Simulation summary

compound	case	method	remark	⁷¹Ga C_Q [MHz]	electric-field-gradient (EFG) asymmetry η
low-density amorphous InGaZnO4 (5.53 g/cm³)	Ga atom (with a share of the trapped electrons; neighbours O at 1.86, 1.87 and 1.89 Å; nearest metal Zn at 2.50 Å; 1.62 Å from the defect) at an O vacancy (charge 0; the missing O was bonded to 2 In, 1 Ga and 1 Zn; nearest metals Zn at 1.5 Å, Ga at 1.6 Å, In at 2.3 Å, In at 2.6 Å and Zn at 3.8 Å)	LAK on r2SCAN geometries	such values missed their lab check; a learned potential made the glass; the sign means little, as η is near 1	-4.1	0.75